Calculated properties

| compound | symmetry | case | method | IP [eV] |
|---|---|---|---|---|
| scheelite lutetium niobate | I4<sub>1</sub>/a | (001) facet, 10.7 Å film | HISS | 9.13 |